When LuCo₂Sn (Fm-3m, cubic) is calculated with r2SCAN, the volumetric mass density is 10.62 g/cm³, the ΔE vs. competing phases is 54 meV per atom, the cohesive energy is 4.55 eV atom⁻¹ and the N(EF) is 0.25 per eV per atom.

We ran r2SCAN on Ni₅Pt₃ (P2/m, monoclinic) and found that its volumetric mass density is 14.46 g/cm³, its ΔE vs. competing phases is 14 meV per atom, its cohesive energy is 5.11 eV atom⁻¹ and its N(EF) is 0.84 per eV per atom.

When SnGeSe₄ (I-4, tetragonal) is calculated with r2SCAN+rVV10, the volumetric mass density is 4.84 g/cm³, the ΔE vs. competing phases is 29 meV per atom and the cohesive energy is 3.38 eV atom⁻¹.

We ran r2SCAN on ScNiB₃ (P3m1, trigonal) and found that its volumetric mass density is 4.84 g/cm³, its ΔE vs. competing phases is 110 meV per atom, its cohesive energy is 5.99 eV atom⁻¹ and its N(EF) is 0.32 per eV per atom.

We ran r2SCAN on Pb₂MnO₄ (P4₂/mbc, tetragonal) and found that its volumetric mass density is 8.21 g/cm³, its ΔE vs. competing phases is 36 meV per atom and its cohesive energy is 4.47 eV atom⁻¹.

When LaCo₃Pt₂ (P6/mmm, hexagonal) is calculated with r2SCAN, the volumetric mass density is 11.65 g/cm³, the ΔE vs. competing phases is 240 meV per atom, the cohesive energy is 5.26 eV atom⁻¹ and the N(EF) is 0.69 per eV per atom.

When TaW₁₇MoS₃₅ (Cm, monoclinic) is calculated with r2SCAN+rVV10, the volumetric mass density is 7.73 g/cm³, the ΔE vs. competing phases is 76 meV per atom and the cohesive energy is 5.74 eV atom⁻¹.

We ran r2SCAN on Bi₂HfO₄S (P4/mmm, tetragonal) and found that its volumetric mass density is 9.66 g/cm³, its ΔE vs. competing phases is 63 meV per atom and its cohesive energy is 5.17 eV atom⁻¹.